DFT results

Rb3BiSe4 (I-43m)
functional: DD-r²SCANH
calculated band gap: 2.2 eV

ScZr2N3 (C2/m)
functional: DFT-HSE06
calculated band gap: 0.0 eV

A-type Y2O3 (P-3m1), +3.6% shear, axes [0001] and [11-20]
functional: sX-LDA
calculated band gap: 5.5 eV
experiment: unstrained Y2O3 (Ia-3): band gap 5.6 eV (approximate value)

Y3Au2In (P4/mmm)
functional: DFT-HSE06
calculated band gap: 0.0 eV

Na2ZrCl6 (I4/m)
functional: r²SCAN+D3(BJ)-ATM
calculated band gap: 3.9 eV

LiPtIn2 (Fm-3m)
functional: LDA (VWN)
calculated band gap: 0.0 eV

ScTiIn (Cmcm)
functional: HISS
calculated band gap: 0.0 eV

Mg2Zn4S2TeSe3 (C2)
functional: MGGAC
calculated band gap: 2.7 eV

ordered Cs0.25K0.75H (I4/mmm), at a pressure of 4.5 GPa
functional: DD-r²SCANH
calculated band gap: 4.8 eV

Ag2ZrCl6 (R-3), -1% biaxial strain in the (0001) plane
functional: HSE06+D3(BJ)
calculated band gap: 4.0 eV

ZnO (P42/mnm), +2.4% uniaxial strain along [001]
functional: B1WC
calculated band gap: 2.2 eV
experiment: unstrained ZnO (adamantine, P63mc): band gap 3.3 eV (300 K)

InSnSb (F-43m)
functional: HISS+SOC
calculated band gap: 0.0 eV

Re2MoS4Se2 (P-6m2)
functional: HSE06+D3(BJ)
calculated band gap: 0.0 eV

Hf2N2O (C2/m)
functional: PBEsol0
calculated band gap: 3.5 eV

AuBiS2 (R-3m), -1.5% isotropic strain within the (0001) plane
functional: GW (G0W0 from HSE06)
calculated band gap: 1.5 eV

HfRhCuSi2 (I-4m2)
functional: DFT-HSE06
calculated band gap: 0.0 eV

MgLuNi2P2 (P-3m1), with the lattice vectors of MgLaNi2P2
functional: PBEsol+DMFT
calculated band gap: 0.0 eV

Hg2ZnSeTe2 (Imm2), at a pressure of 6 GPa
functional: SG4
calculated band gap: 0.0 eV

CaZnGe (P6_3/mmc), with the lattice vectors of CaZnSi
functional: optB88-vdW
calculated band gap: 0.0 eV

ordered PbS0.25Se0.25Te0.5 (Pmm2)
functional: DFT-HSE06
calculated band gap: 0.8 eV

TiSi2C3 (P3m1), -3% strain along the [0001] axis, no transverse cell relaxation
functional: GW (G0W0 from r²SCAN)
calculated band gap: 1.8 eV

CsLiTeCl6 (P312)
functional: r²SCAN+D4
calculated band gap: 3.4 eV

SrRh3Sn2 (P6mm)
functional: DFT-HSE06
calculated band gap: 0.0 eV

Sn3Ge4C (P3m1), +2% strain along the [0001] axis, no transverse cell relaxation
functional: DFT-HSE06
calculated band gap: 0.0 eV

Ti3Mo2Pt (P4/mmm), at a pressure of 6 GPa
functional: DFT-PBEsol
calculated band gap: 0.0 eV

MgIn2S4 (I-42m), with the lattice vectors of MgIn2Se4
functional: TASK
calculated band gap: 2.8 eV

Na2LaBiS4 (P2/m)
functional: r²SCAN0
calculated band gap: 3.4 eV

Li2SiS3 (Cmc2_1), at a pressure of 2 GPa
functional: GW (G0W0 from HSE06)
calculated band gap: 5.2 eV

B2AsN (P-4m2), at 2 GPa
functional: r²SCAN+D4
remark: doubtful: the gap is so narrow that the bands may be crossed or inverted
calculated band gap: 0.1 eV

LaCoP (I4_1md), with the lattice vectors of LaRhP
functional: PBEsol+DMFT
calculated band gap: 0.0 eV

GeS2 (I-42d), [110] axis strained uniaxially by +1.2%
functional: GLLB-SC
calculated band gap: 4.2 eV
experiment: unstrained GeS2 (amorphous): optical gap 3.07 eV (298 K, Tauc gap)

MgLaZn (P-62m)
functional: DFT-PBEsol
calculated band gap: 0.0 eV